Calculated properties

Within r2SCAN, the (110) La4O3N surface [Pm-3m] is found to have a surface energy of 1.14 J/m2.
Within r2SCAN, HoIn [Pm-3m] is found to have a bulk modulus of 64 GPa.
PdPt2S3 [P42/mmc] (temperature: 300) was studied in r2SCAN, where its lattice thermal conductivity along c at 300 K by the Boltzmann equation in r2SCAN equals 24.72 W/(m K).
NiAs-type manganese selenide [P63/mmc] was studied in r2SCAN, where its net moment equals 0.00 μB/atom.
the (001) Tc2Se3S surface [P-1] was studied in r2SCAN+rVV10, where its surface energy equals 0.18 J/m2.
Within r2SCAN, Rb4CuCdSnSb [Pmma] is found to have an energy of formation of -0.33 eV/atom.
Within r2SCAN, SrCa3Al3Si5 [Pmm2] is found to have an energy of formation of -0.42 eV/atom.
Within r2SCAN, RbAgIn2Te4 [C2/c] is found to have a volume of 37.9 Å³/atom.
the (0001) TiW3 surface [R-3m] was studied in r2SCAN, where its surface energy equals 3.21 J/m2.
Within r2SCAN+D4, Ge5S6 [C2/m] is found to have a bulk modulus of 22 GPa.
K2Se2 (potassium diselenide) [P-62m] was studied in an independent-particle absorption spectrum (r2SCAN+rVV10, shifted to HSE06's gap) (remark: by direct transitions alone, 2.36 eV above the indirect gap), where its photon energy at which absorption reaches 1 per μm equals 4.04 eV.
Si8Sb6As8Te9 [P312] was studied in r2SCAN+D4, where its volume equals 28.9 Å³/atom.
Within r2SCAN, CdInTe2 [R-3m] is found to have a computed band gap of 0.00 eV.
TaMo [Imma] was studied in r2SCAN, where its volume equals 16.7 Å³/atom.
Na3Sm4BiRh5Ta3O24 [P21/m] was studied in r2SCAN (remark: 4f moments left out), where its net moment equals 0.00 μB/atom.
Within r2SCAN, Cs2SnGe [I-4c2] is found to have a shear modulus of 7 GPa and a Young's modulus of 17 GPa.
AgMgBeAlTe4 [I-4] was studied in HSE06, where its computed least direct gap equals 2.86 eV and its density equals 4.84 g/cm³.
Within Boltzmann equation in r2SCAN, GeSi8As7 [P2/m] is found to have a share of the lattice thermal conductivity that is tunnelling between modes at 300 K by the Boltzmann equation in r2SCAN of 0.41 %, a ratio of the lattice thermal conductivity in r2SCAN at 300 K in the best direction to that in the worst of 38.8, a lattice thermal conductivity in r2SCAN at 300 K in the worst direction of 1.34 W/(m K), a mean width of the phonons, as a share of their frequency, in r2SCAN at 300 K of 0.4 % and a mean lattice thermal conductivity at 300 K by the Boltzmann equation in r2SCAN of 25.26 W/(m K).
Within HSE06, Zr2(BO4)(AsO4) [I-4m2] is found to have a computed band gap of 5.02 eV.
YOF (yttrium oxyfluoride) [I-4] (temperature: 300) was studied in Boltzmann equation in PET-MAD, on a structure that the potential relaxed and DFT didn't, where its share of the lattice thermal conductivity that is tunnelling between modes at 300 K by the Boltzmann equation in a learned potential equals 59.35 %, its share of the heat-carrying phonons' scattering that is by four-phonon collisions at 300 K by the Boltzmann equation in a learned potential equals 13.7 %, its free path beyond which half of the heat is carried at 300 K by the Boltzmann equation in a learned potential equals 13.0 nm, its lattice thermal conductivity along a at 300 K by the Boltzmann equation in a learned potential equals 1.77 W/(m K), its lattice thermal conductivity along b at 300 K by the Boltzmann equation in a learned potential equals 1.77 W/(m K) and its lattice thermal conductivity along c at 300 K by the Boltzmann equation in a learned potential equals 1.29 W/(m K).
Within r2SCAN, from the optical spectrum, HgTaS2 [P63/mmc] (wavelength: 633, thickness: 10) is found to have a plasma energy of the free electrons of 3.10 eV.
Within r2SCAN, Sc3Mg7N2 [R-3m] is found to have a net moment of 0.00 μB/atom.
Within r2SCAN, with independent particles, ScOsGe [P-62m] is found to have a film's extinction coefficient k at 365 nm of 3.01 and a film's refractive index n at 365 nm of 3.67.
Within r2SCAN, Ti3MoN4 [Pm-3m] is found to have an energy of formation of -1.50 eV/atom.
Within r2SCAN, Sr3CaB8O16 [P-1] is found to have an energy of formation of -2.90 eV/atom.
Within HSE06, PbNd3MgSb3O14 [R-3m] (remark: 4f levels left out) is found to have a computed band gap of 3.11 eV.
Within r2SCAN, of the electrons alone, at long wavelengths, SbS2 [C2/m] is found to have a birefringence of 0.936 and a refractive index of 3.267.
Within r2SCAN, the (10-17) facet of TlInS2 (thallium indium disulfide) [R-3m] is found to have a surface energy of 0.27 J/m2.
LiSbS2 [R-3m] was studied in r2SCAN, where its computed band gap equals 1.22 eV.
Al3B4 [R-3m] (spin-orbit: if heavy) was studied in r2SCAN, where its logarithmic mean energy of the phonons that couple in r2SCAN, with any correction for spin-orbit coupling equals 37.3 meV, its London penetration depth without defects in r2SCAN, with any correction for spin-orbit coupling equals 28 nm, its coherence length without defects in r2SCAN, with any correction for spin-orbit coupling equals 501 nm, its spread of the superconducting gap over the Fermi surface in r2SCAN, with any correction for spin-orbit coupling equals 95 % and its product of λ and the phonons' mean square energy in r2SCAN, with any correction for spin-orbit coupling equals 1206 meV².
Na2As [P-62m] was studied in r2SCAN, where its contrast of the reflectance between polarisations at 555 nm equals 67 points.
Na2MgMnF6 [R3] was studied in r2SCAN+U (remark: the magnetic order is undecided), where its net moment equals 0.50 μB/atom.